Calculated properties

We ran MS2 on MgZnAl4O8 [F-43m] and found that its hole effective mass (harmonic mean over directions) is 1.062 m₀.
We ran PBE+D3(BJ) on a freestanding sheet of 3R-molybdenum(IV) selenide (3L) and found that its hole effective mass (harmonic mean over directions) is 0.950 m₀.
We ran PBEsol on TiZrSi2N4O2 [P1] and found that its hole effective mass (harmonic mean over directions) is 1.838 m₀, its VRH shear modulus G is 48.69 GPa, its Young's modulus (Voigt–Reuss–Hill average) is 127.5 GPa, its maximum zone-centre phonon frequency ω_max of the modelled cell is 1023 1/cm, its Poisson's ratio (Hill) is 0.309 and its vL (polycrystal) is 7.330 km s⁻¹.
When Ga4AlPAs4 [Imm2] is calculated with r2SCAN, the hole effective mass (harmonic mean over directions) is 0.186 m₀.
When Zn5CdTeS2Se3 [Cm] is calculated with GLLB-SC, the hole effective mass (harmonic mean over directions) is 0.336 m₀.
We ran r2SCAN on Zr2La4SiO12 [R-3] (remark: doubtful) and found that its hole effective mass (harmonic mean over directions) is 2.491 m₀.
When W2SeTe3 [C2/m] is calculated with rev-vdW-DF2, the hole effective mass (harmonic mean over directions) is 1.619 m₀.
We ran rev-vdW-DF2 on a freestanding sheet of ordered ZrS0.5Se1.5 [Cm] (1 ML) and found that its hole effective mass (harmonic mean over directions) is 0.187 m₀.